When the etch step (*O)3SiF + Cl2(g) → (*O)2SiClF + *OCl (Cl2 breaking the Si-O back bond) on α-quartz SiO$_{2}$(10$\bar{1}$0) surface with 7.6 vicinal Si-OH groups per nm² (lateral cell size: 1.31 nm²) is calculated with HSE06-D3(BJ)//r2SCAN+rVV10 (remark: the reference surface relaxed to a lower form), the calculated band gap of the thin slab before the reaction step, including surface states is 7.33 eV, the E$_{HOMO}$ (slab, before reaction, vs. vacuum) is -9.11 eV, the lowest unoccupied level of the slab relative to the vacuum level before reaction is -1.77 eV, the calculated thin-slab bandgap (transition state, surface states included) is 1.74 eV and the calculated electronic band gap of the product-adsorbed thin slab, with surface states included is 5.34 eV.
When Se on O's site in monoclinic HfO2 (P21/c) (charge -1, spin 1/2, on the O site with 3 Hf at a mean 2.08 Å, about C1 symmetry, nucleus: Hf with 7 O at 2.05 to 2.27 Å, 3.09 Å from the atom with the most spin) is calculated with r2SCAN on HSE06 geometries (remark: hardly checked against measurements for such a metal; the orbital term is left out, and may be large; the isotropic part lacks core polarization), the ¹⁷⁷Hf isotropic hyperfine parameter a$_{iso}$ is -28.8 MHz and the ¹⁷⁷Hf anisotropic hyperfine parameter b (A∥ = a + 2b) is 5.30 MHz.